DFT results

In$_4$CuAg$_2$ in C2/m, No. 12, (0 0 1) facet, 10.5 Å thick layer
functional: r²SCAN
work function: 4.0 eV

TaRu in Cmmm, (110) surface, 9.0 Å film
functional: HSEsol
work function: 4.6 eV

CaBaSi in Pnma, No. 62, (1 0 0) facet, 8.4 Å thick layer
functional: GGA-PBEsol
work function: 3.5 eV

ZnPtSr, (10$\bar{1}$0)-oriented film, thickness ≈ 12 Å, indices referred to the ordered cell, Ca substituted for the outermost Sr
functional: r²SCAN
work function: 2.6 eV

ScMn2Ga4 in I4/mmm, (101) surface, 7.9 Å film
functional: r²SCAN
work function: 4.6 eV

Cu$_2$BaP$_2$ in P4/nmm, No. 129, (1 0 0) facet, 8.5 Å thick layer
functional: GGA-PBEsol
work function: 3.8 eV

Ni$_3$PdCo in Cm, No. 8, (0 1 0) facet, 3.8 Å thick layer
functional: GGA-PBEsol
work function: 4.6 eV

AgAuSc in P4/mmm, No. 123, (1 1 0) facet, 7.4 Å thick layer
functional: HSE
work function: 4.1 eV

Heusler InPt$_2$Sc, (1 1 0) facet, 4.6 Å thick layer
functional: GGA-PBEsol
remark: doubtful
work function: 4.0 eV

Bi$_5$Y$_6$Te in C2/m, No. 12, (0 1 0) facet, 13.2 Å thick layer
functional: HISS
work function: 3.7 eV

Ti2Rh in Cmcm, (001) surface, 6.5 Å film
functional: r2SCAN+D3(BJ)-ATM
work function: 4.4 eV

AlAu in P4/nmm, No. 129, (0 0 1) facet, 15.8 Å thick layer
functional: r²SCAN
work function: 4.2 eV

CuAuSrGe$_2$ in I$\bar{4}$m2, No. 119, (1 0 0) facet, 6.5 Å thick layer
functional: r2SCAN+SOC
work function: 3.9 eV

Cu$_4$ZrMg$_3$ in R$\bar{3}$m, No. 166, (10$\bar{1}$0) facet, 6.4 Å thick layer
functional: HISS
work function: 3.5 eV

Sn$_4$Rh in P4/nbm, No. 125, (1 0 0) facet, 12.6 Å thick layer
functional: HSE
work function: 4.2 eV

Ir$_2$RuSi$_2$ in P$\bar{3}$m1, No. 164, (0001) facet, 10.2 Å thick layer
functional: GGA-PBEsol
work function: 5.0 eV